Computed values

formula	functional	remark	thermochemical threshold at 0 K [eV]
gas-phase dissociative ionization e⁻ + SiH2(vinyl) → SiH2 + C2H3⁺ + 2 e⁻	CCSD(T)//ωB97X-D3(BJ)	not checked against measurements	11.78
gas-phase ion-pair formation e⁻ + InBr3(SMe2) → InBr3⁻ + Me2S⁺ + e⁻	PBE0-D3(BJ)//ωB97X-D3(BJ)	not checked against measurements	7.12
gas-phase dissociative electron attachment e⁻ + ZrMeF3 → ZrMeF2⁻ + F	ωB97M-V//ωB97X-D3(BJ)	not checked against measurements	6.06
SiHBr⁻ formation by electron attachment to gas-phase SiH2Br with loss of a neutral hydrogen atom	PBE0-D3(BJ)//ωB97X-D3(BJ)	not checked against measurements	1.15